- attack of two HF molecules in water that cleaves the Si–O bond of Si(OH)<sub>2</sub>F-OSiH<sub>3</sub> (a molecular model of SiO<sub>2</sub>), associative route in 1 M pre-associated etchant with 3 extra explicit solvent waters: r2SCAN-D4/SMD//B3LYP-D4 (remark: this method missed its lab check; the change with temperature is unreliable) log10 of the Eyring rate per bond in s⁻¹ (80 °C, 1 mol/L of preassociated etchant) 5.3
- aqueous cleavage of the Hf-O bond of Hf(OH)3-OY(OH)2(H2O) (a cluster model of doped or mixed HfO2) by F⁻, microsolvated by 3 extra waters, 1 mol/L etchant, metal binds the entering ligand first: ωB97M-V/C-PCM//B3LYP-D4 (remark: this method missed its lab check; the change with temperature is unreliable; the metal has fewer neighbors than in many solids, so may react far more easily than its film; the metal may hold too few waters; ωB97M-V's barriers on metals are below measured ones; forms with a further bridge, which can be much lower, were left out) log10 of the Eyring rate per bond in s⁻¹ (80 °C, 1 mol/L of etchant) 3.1
- the aqueous cleavage of the Si-N bond of Si(OH)-NH at a corner of the cage Si4(NH)6, whose other corners bear H (a cluster model of silicon nitride) by water, 3 further explicit waters, in pure water, direct path with no adduct: ωB97M-V/C-PCM//B3LYP-D4 (remark: this method missed its lab check; the change with temperature is unreliable; ωB97M-V's Si-N barriers are far below those from measured etch rates) log10 of the Eyring rate per bond in s⁻¹ (80 °C, in pure water) 1.8, log10 of the Eyring rate per bond in s⁻¹ (160 °C, in pure water) 2.2
- the aqueous cleavage of the B-O bond of [B(OH)F2-OSiH3]⁻ (a cluster model of borosilicate glass) by HF2⁻, 3 further explicit waters, etchant at 1 mol/L, dissociative path: LC-ωPBE-D3(BJ)/SMD//B3LYP-D4 (remark: this method missed its lab check; the change with temperature is unreliable; continuum solvation is poor at so high a charge; rough, as its top isn't a saddle) log10 of the Eyring rate per bond in s⁻¹ (80 °C, 1 mol/L of etchant) -2.6
- aqueous cleavage of the Si-H bond of Si-H on the dimer of a nine-atom cage cut from Si(100) and capped with H (a cluster model of silicon) by OH⁻, 3 additional explicit water molecules, 1 M etchant, associative mechanism: r2SCAN-D4/SMD//B3LYP-D4 (remark: this method missed its lab check; the change with temperature is unreliable) log10 of the Eyring rate per bond in s⁻¹ (80 °C, 1 mol/L of etchant) 1.5
- breaking of the Si–O bond in the SiO<sub>2</sub> model compound Si(OSiH<sub>3</sub>)(OH)<sub>2</sub>-OSiH<sub>3</sub> by HF combined with ethanoic acid under aqueous conditions, associative route in 1 M pre-associated etchant with 3 extra explicit solvent waters: ωB97M-V/C-PCM//B3LYP-D4 (remark: this method missed its lab check; the change with temperature is unreliable) log10 of the Eyring rate per bond in s⁻¹ (80 °C, 1 mol/L of preassociated etchant) 1.5
- Si–N bond cleavage by HF at Si(OH)<sub>2</sub>-NH in the Si(OH)<sub>2</sub>NH(SiH<sub>2</sub>NH) ring (silicon nitride cluster model) in aqueous solution, 3 additional explicit water molecules, 1 M etchant, direct pathway without adduct formation: PBE0-D3(BJ)/SMD//B3LYP-D4 (remark: this method missed its lab check; the change with temperature is unreliable; ωB97M-V's Si-N barriers are far below those from measured etch rates) log10 of the Eyring rate per bond in s⁻¹ (80 °C, 1 mol/L of etchant) 4.3
- Si–Si bond oxidation in Si(OH)F<sub>2</sub>-SiH<sub>3</sub> (Si cluster model) by aqueous HO<sub>2</sub>⁻, 3 additional explicit water molecules, 1 M etchant, stepwise oxidation: DLPNO-CCSD(T)/CBS//B3LYP-D4 plus ωB97M-V/SMD solvation (remark: this method missed its lab check; the change with temperature is unreliable) log10 of the Eyring rate per bond in s⁻¹ (80 °C, 1 mol/L of etchant) 6.5